Mg₅Zn in P6̄m2 by HSE06 => formation energy 0.00 eV/atom
γ-TeO2 in P212121, +1.5% shear strain between [010] and [001] by PBEsol => static dielectric constant 17.5 [measured: unstrained TeO2 (P41212): static permittivity = 23.4 (single crystal, 298 K)]
SnMoO₄ in I4₁md by HSE06 (remark: not the ground state) => magnetic moment 0.33 μB/atom
Sn₂Se in Cmcm, external pressure of 2 GPa by r2SCAN+rVV10 => density of states within about 0.2 eV of the Fermi level 0.053 states/eV per atom
VSbO₅ in C2/c by PET-OMAD-S (machine-learned potential) => lowest optical phonon at the zone centre (negative if imaginary) 16.74 cm⁻¹
Zn₃SSe₂ in Cc by PBEsol => volume 21.2 Å³/atom
Ta2WVC4 in Pmm2 by optB88-vdW => density of states within about 0.2 eV of the Fermi level 0.771 states/eV per atom
Mg4ZnS3Se2 in R3m, -0.5% biaxial strain in the (0001) plane by PBEsol (remark: without LO-TO splitting) => highest zone-center phonon 396 cm-1
Ta₆Zn₂AlIn₃ in I4mm by r²SCAN => density of states within about 0.4 eV of the Fermi level 0.374 states/eV per atom
Ca₃Ti₂O₇ in I4/mmm by PBEsol => formation energy -3.17 eV/atom [measured: Ca3Ti2O7 (Cmc21): formation enthalpy = -3950.5 kJ/mol (298 K)]
Zr2NbMo5 in C2/m, on the lattice of Ti2NbMo5 by HSE06 => calculated band gap 0.00 eV
MgCdTe₂ in R3m, -2% uniaxial strain parallel to [0001] by HSE06 => mean transverse strain 0.569 %
MnGaGe in P4/nmm, (100) biaxial strain, ε_∥ = -3.6%, ε_⊥ = 0 by PBEsol (remark: without LO-TO splitting) => highest zone-center phonon 319 cm-1
AgHg₂GaTe₄ in I4̄2m by r²SCAN => lowest optical phonon at the zone centre (negative if imaginary) 22.34 cm⁻¹
cobalt monoboride in Pnma, +0.8% biaxial strain parallel to (001) by r²SCAN => longest distance from B to its first shell of neighbours 2.143 Å, strain normal to the (001) plane -0.652 %
NaAuBaTe₂ in P2/c by PBEsol (remark: doubtful) => hole mass (harmonic mean over directions) 0.574 m_e
WNbCSi in Pmm2 by r²SCAN => volume 13.6 Å³/atom
RuPSe in P2₁/c by PET-OMAD-S (machine-learned potential) => bulk modulus 158 GPa
BaTiNb2O8 in C2/m by HSE06 => density 4.084 g/cm³, mean distance to the nearest neighbour 1.910 Å, lattice constant a 9.169 Å, lattice constant b 5.846 Å, lattice constant c 7.571 Å, β of the conventional cell 91.10 °
V₂MoRh in Fm3̄m by PBEsol => resistivity at 300 K 50.1 μΩ cm
InSi₅ in P4/mmm by PBEsol (remark: without LO-TO splitting) => highest zone-center phonon 356 cm-1
TaAgCo₄ in F4̄3m by PET-OMat-S (machine-learned potential) => lowest optical phonon at the zone centre (negative if imaginary) 123.2 cm⁻¹
TiRhAu in C2/c by HISS => volume 15.3 Å³/atom
Sn₂Si₂CGe₃ in Amm2 by SevenNet-0 (machine-learned potential) (remark: doubtful: it relaxed to a cell whose proportions differ from the given one's by over 8%) => bulk modulus 53 GPa